DFT results

DFT-LDA predicts that NbVS4 (space group Cmmm) (+3% (001) biaxial strain) has a density of states within about 0.2 eV of the Fermi level of 0.715 states/eV per atom, a spin polarisation near the Fermi level of 15.95 % and a largest spin moment on one atom of 0.280 μB.
DFT (PBE) gives GeZr2O6 (space group Immm) a formation energy of -2.5 eV/atom.
DFT (PBE) gives MoW2TaSi8 (space group P2/m) a volume of 14 Å³/atom.
DFT (PBE) gives Pt4Mn6Mg2Si (space group Fd-3m) a volume of 18 Å³/atom.
Measurements on unstrained NbLiO3 (trigonal, R3c) find a band gap of 4.2 eV (single crystal). HSE06@PBE gives paraelectric NbLiO3 (under biaxial strain of -3% in the (11-20) plane, other dimensions fixed) a theoretical band gap of 4.5 eV.
DFT (PBE) predicts that Zn2SSe (space group P6_3mc) (remark: without LO-TO splitting) has a highest zone-center phonon of 318 cm-1.
DFT (PBEsol) predicts that KBiHf2Se6 (space group P4/mmm) (remark: doubtful: it includes the strain energy of another functional's geometry) has a formation energy of -0.9 eV/atom.
revPBE gives hcp Ni (remark: without LO-TO splitting) a highest zone-center phonon of 266 cm-1.
DFT (PBE) predicts that Al2Nb3Ti3C4 (space group P3m1) has a density of states within about 0.4 eV of the Fermi level of 0.360 states/eV per atom.
DFT (PBE) predicts that Zn7S4Se3 (space group R3m) (R3m ordering, 14% unlike pairs) has a volume of 22 Å³/atom.
MACE-MPA-0 (machine-learned potential) predicts that Zn9Co2K (space group P6/mmm) (6 GPa) has a volume of 15 Å³/atom.
DFT (PBEsol) gives AlGa3As2Sb2 (space group Cm) a volume of 26 Å³/atom.
DFT (PBEsol) predicts that In4Cu7Ni (space group P-3m1) (16 GPa) has a volume of 13 Å³/atom.
DFT (PBE) gives rock-salt InN (space group Fm-3m) (remark: doubtful) a density of states at the Fermi level of 0.013 states/eV per atom.
DFT (PBEsol) predicts that Al6N5P (space group Cm) has an electron effective mass of 0.27 m_e.
rev-vdW-DF2 predicts that NbWTe4 (space group P-6m2) (4 GPa) has a density of states within about 0.2 eV of the Fermi level of 0.587 states/eV per atom.